According to r²SCAN on HSE06 geometries, C on the Si site neighboring B replacing Si (CSi–BSi) in 3C-silicon carbide (3C polytype, charge 0, spin 1/2, about Cs symmetry, nucleus: Si with 4 C at 1.87 to 1.91 Å, 1.91 Å from the atom with the most spin, mean of 2 alike) has a net spin on the atom (in its Voronoi cell) of 0.004 electrons.

At the optB86b-vdW on r²SCAN geometries level, vacancy-mediated migration of Ni in vanadium nitride [#187] (N-site substitutional–vacancy pair, vacancy also on the N site) (remark: not checked against measurements) shows a solute-vacancy binding energy (positive if they attract) of 0.72 eV.

At the PBEsol on HSE06 geometries level, an interstitial H atom neighboring La replacing Zr (H_i–La_Zr) in m-zirconium dioxide (charge -1, spin 1/2, about C1 symmetry, nucleus: Zr with 7 O at 2.04 to 2.26 Å, 3.34 Å from the atom with the most spin) (remark: hardly checked against measurements for such a metal; this charge is never the stable one; the orbital term is left out, and may be large; the isotropic part lacks core polarization) shows an axial ⁹¹Zr hyperfine coupling b (A∥ = a + 2b) of -2.13 MHz.

According to hybrid DFT (HSE06), C on N's site next to Li on Al's site in wurtzite AlN [P63mc] (charge -2, spin 1/2, about C3v symmetry, nucleus: Al with 1 C at 1.89 Å and 3 N at 1.89 to 1.94 Å, 1.89 Å from the atom with the most spin, mean of 3 alike) (remark: the isotropic part lacks core polarization) has an isotropic ²⁷Al hyperfine coupling a of -33.4 MHz and an axial ²⁷Al hyperfine coupling b (A∥ = a + 2b) of 1.80 MHz.

According to DFT (r2SCAN), a Zn atom (bonded to 5 O; 3.24 Å from the defect) at interstitial H (charge -1; as H on metal; nearest metals In at 1.8 Å, Ga at 2.2 Å, Zn at 2.6 Å, Zn at 2.7 Å and Ga at 2.9 Å) in amorphous oxide with a metal composition of In:Ga:Zn = 5:1:6 (remark: such values missed their lab check; a learned potential made the glass; usually not the lowest form at this charge) has a quadrupole coupling C_Q of ⁶⁷Zn of 13.5 MHz and a field-gradient asymmetry η of 0.27.

At the ωB97M-V//ωB97X-D3(BJ) level, the protonolysis reaction ZrCl4 + (CH3)3CNH2 → Zr((CH3)3CNH)Cl3 + HCl in the gas phase (remark: this method missed its lab check on activation energies; the saddle lies below the separated products) shows an activation enthalpy at 298 K (from separated reactants, singlet path) of 50.3 kJ/mol.

At the DFT (r2SCAN) level, 4H-SiC (P63mc) with V on 6.25% of the Si sites (3.0×10²¹ cm⁻³) (periodic array of neutral dopants, site beside 4 C (quasi-cubic), at the undoped r2SCAN lattice, no spin-orbit coupling) (remark: not checked against measurements; one dopant per cell can't show mixed charge states) shows a number of free carriers per dopant in the host's bands of 0.00.

At the RPBE level, an ordered alloy with V substituting for 1 of 16 Ru atoms in ruthenium [#194] (charge-neutral Ru15V cell with P-6m2 symmetry) shows a mean lattice constant a (of the host's cell) of 2.732 Å and a mean lattice constant c (of the host's cell) of 4.315 Å.